DFT results

Compound, Space group, Functional, Result
InRhIrO6, P-31c, DFT-r2SCAN, site-resolved magnetic moment (Rh) 0.42 μ_B; site-resolved magnetic moment (Ir) 0.87 μ_B; site-resolved magnetic moment (O) 0.20 μ_B
Sr8Mg2Au, C2/m, DFT-r2SCAN, site-resolved magnetic moment (Mg) 0.03 μ_B
GdPaRu2, P4/mmm, DFT-r2SCAN, site-resolved magnetic moment (Gd) 7.15 μ_B; site-resolved magnetic moment (Pa) 0.07 μ_B; site-resolved magnetic moment (Ru) -0.24 μ_B
Bi2Cu(SeO3)4, P21/c, r2SCAN+U, site-resolved magnetic moment (Cu) 0.70 μ_B
Li2HgPuCl8, P2/m, r2SCAN+rVV10, site-resolved magnetic moment (Pu) 3.85 μ_B
Pd4Pt2Ag, R-3m, DFT-r2SCAN, site-resolved magnetic moment (Pt) 0.29 μ_B
K3Na3NiF8, R-3m, r2SCAN+U, site-resolved magnetic moment (Ni) 1.75 μ_B
CrFe2Pd9, P4/mmm, DFT-r2SCAN, site-resolved magnetic moment (Cr) -3.47 μ_B; site-resolved magnetic moment (Fe) 3.54 μ_B
Mn3Co4Sb, I4/mmm, DFT-r2SCAN, site-resolved magnetic moment (Co) 1.18 μ_B; site-resolved magnetic moment (Sb) -0.05 μ_B
WFe2, Fd-3m, DFT-r2SCAN, site-resolved magnetic moment (W) 0.08 μ_B; site-resolved magnetic moment (Fe) 2.54 μ_B
mercury tetrathiocyanatocobaltate (HgCo(SCN)4), I-4, DFT-r2SCAN, site-resolved magnetic moment (Co) 2.40 μ_B
Cs4CuP2, R-3m, r2SCAN+rVV10, site-resolved magnetic moment (Cu) 0.19 μ_B; site-resolved magnetic moment (P) 0.13 μ_B